{"compound": "SrOs₂O₆", "space_group": "No. 162", "method": "SevenNet-l3i5 (machine-learned potential)", "elastic constant C44 [GPa]": 26.17, "Poisson's ratio (Hill average)": 0.341, "longitudinal speed of sound in a polycrystal [km/s]": 4.085, "transverse speed of sound in a polycrystal [km/s]": 2.005, "elastic Debye temperature [K]": 275.5}
{"compound": "Sr₂CaAu₂", "space_group": "No. 127", "method": "MACE-MPA-0 (machine-learned potential)", "elastic constant C44 [GPa]": 22.23, "Poisson's ratio (Hill average)": 0.302, "longitudinal speed of sound in a polycrystal [km/s]": 2.765, "transverse speed of sound in a polycrystal [km/s]": 1.472, "elastic Debye temperature [K]": 155.1}